Simulation summary

Q: What does r2SCAN+rVV10 give for the etch step *RuCl3 + *Cl → RuCl4(g) (the Ru is an adatom, and takes Cl from the terrace) on Cl-covered Ru(10-10) (1.1 Cl atoms per nm² on the terrace) (0.92 nm² surface cell) (remark: not checked against measurements; a structure isn't fully relaxed; r2SCAN+rVV10's magnetism here may be an artefact; the open-shell product is less sure)?
A: The reaction energy with the separated products as the final state is 8.42 eV.

Q: What does rev-vdW-DF2//r2SCAN+rVV10 give for the reaction O-Sb(OEt)2* → O-Sb(OH)(OEt)* + CH2=CH2 (alkene elimination; following O-H* + Sb(OEt)3 → O-Sb(OEt)2* + EtOH; the grafted Sb is bonded to one O of the surface) on alpha-cristobalite SiO2 (101) surface, single silanol coverage 4.9 /nm² (1.63 nm² surface cell) (remark: not checked against measurements)?
A: The energy change of reaction, final state = separated products is 1.20 eV, the reaction energy to separated products at the most favourable site found is 0.82 eV, the reaction energy to the adsorbed products, before desorption is 0.83 eV and the energy needed to release the adsorbed product into the gas phase is 0.37 eV.

Q: What does r2SCAN+rVV10//rev-vdW-DF2 give for the reaction AlH(N(CH3)3)* → Al(N(CH3)3)* + H* on Al-terminated D023-ZrAl3(110) (remark: this method puts whole depositions too far uphill)?
A: The reaction energy for separately adsorbed reactants and products is -0.02 eV.

Task: estimate the optB88-vdW//rev-vdW-DF2 result for SiH2I2* → SiH2I* + I* on Cl-precovered Ni/Si-terminated NiSi(111) (6.9 Cl/nm²) (surface cell area 1.16 nm²) (remark: not checked against measurements; it may split as it lands).
Answer: reaction energy for separately adsorbed reactants and products -0.16 eV

Q: What does r2SCAN+rVV10//rev-vdW-DF2 give for MoO2I2* + BH2* → MoO2I* + BH2I* on Mo(111) (remark: this method puts whole depositions too far uphill; a bond is so stretched that an adsorbate may be little more than its pieces; a pose with a barely broken bond is lower)?
A: The reaction energy for separately adsorbed reactants and products is 4.04 eV.

Q: What does RPBE//r2SCAN+rVV10 give for the etch step F2(g) → 2 F (each on 1 Ge) (F2 breaking its F-F bond) on bare Ge(111), with adatoms and rest atoms (2×2) (1.66 nm² cell) (remark: not checked against measurements)?
A: The E_rxn (product minus isolated reactants) is -6.45 eV.

Task: estimate the RPBE//rev-vdW-DF2 result for the surface reaction cyclo[C(CH2CH)CHCHCHCH](ads) → cyclo[C(CH2C)CHCHCHCH](ads) + H(ads) on Ir(100) (remark: not checked against measurements).
Answer: reaction energy for separately adsorbed reactants and products -0.10 eV

Q: What does r2SCAN+rVV10 give for the ligand transfer O* + BBr3 → O-BBr2* + Br*, which hands Br to a top Y atom (originally bonded to 5 O) on bare bixbyite Y2O3(111) (1.94 nm² cell) (remark: not checked against measurements; the ligand ends on another atom)?
A: The ΔE_rxn (separated reactants → product, most favourable site found) is -4.46 eV.

Q: What does HSE06-D3(BJ)//r2SCAN+rVV10 with a ωB97M-V cluster correction give for the etch step (*Si)2SiF2 + Br(g) → (*Si)SiBrF2 + *Si• (Br• breaking the Si-Si back bond; once the site has reacted with 1 F2) on (2×1) Si(100) with F on every dimer atom, one each (1.18 nm² surface cell) (remark: not checked against measurements; the path was followed in a higher electronic state; without the halogen atom's spin-orbit coupling)?
A: The energy change from the separated reactants to the product is -1.31 eV.

Task: estimate the RPBE//rev-vdW-DF2 result for the decomposition of surface-bound CH3CH2I to surface-bound C2H5 and I on Rh(111) with 3.0 coadsorbed PF3 per nm² (surface cell area 1.01 nm²) (remark: not checked against measurements).
Answer: reaction energy for separately adsorbed reactants and products -1.00 eV

Q: What does r2SCAN+rVV10//rev-vdW-DF2 give for the reaction Al(C2H5)* + H* → Al* + C2H6* on Al/Cu-terminated η2-CuAl(001) (axes b < c < a) (remark: this method puts whole depositions too far uphill)?
A: The reaction energy for separately adsorbed reactants and products is -0.19 eV.

Task: estimate the PBE0-D3(BJ) on r2SCAN+rVV10 geometries result for the reaction Sn-O + CH3OH → Sn-OCH3 + H-O of one molecule with one Sn-O bond in SnO2 in the amorphous state (attack on Sn bonded to 6 O, cleaving one typical 2.28 Å bond to O that links 3 Sn, at 100° and 136° to that bond) (remark: the same calculation in r2SCAN+rVV10 missed its lab check on reaction energies; a learned potential made the glass; other bonds change too; the search is unsure in glasses with a metal; the molecule falls apart with no barrier).
Answer: energy of the product minus that of the free molecule plus the empty glass 3.33 eV

Task: estimate the RPBE//rev-vdW-DF2 result for the reaction Al(Me-amd)(CH3)2* → Al(Me-amd)(CH3)* + CH3* on Al-terminated NiAl(100) (Me-amd: N,N'-dimethylacetamidinate) (remark: this method puts whole depositions too far uphill).
Answer: reaction energy for separately adsorbed reactants and products -0.77 eV

Task: estimate the rev-vdW-DF2 result for the reaction PH3* → PH2* + H* on Mo/Si-terminated tetragonal MoSi2(110) (remark: not checked against measurements).
Answer: reaction energy for separately adsorbed reactants and products 0.12 eV

Q: What does r2SCAN+rVV10//rev-vdW-DF2 give for the surface reaction SiH3CH3* → SiH2CH3* + H* on silicon-terminated CoSi2(111) precovered with 3.6 CO/nm² (surface cell area 1.12 nm²) (remark: not checked against measurements)?
A: The reaction energy for separately adsorbed reactants and products is -0.80 eV.

Q: What does ωB97M-V//r2SCAN+rVV10 give for the reaction O-SiH2Cl* + H2O → O-SiH2(OH)* + HCl (co-reactant's ligand exchange; following O-H* + SiH2Cl2 → O-SiH2Cl* + HCl; the grafted Si is bonded to one O of the surface) on amorphous InGaZnO4 with 6.9 OH per nm² (1.16 nm² cell) (remark: not checked against measurements; one patch of a glass that a learned potential made; other bonds change too)?
A: The net reaction energy including product desorption, from separated reactants to separated products is 0.00 eV, the ΔE_rxn from the separated reactants to the adsorbed products, prior to desorption is -0.20 eV and the energy needed to release the adsorbed product into the gas phase is 0.21 eV.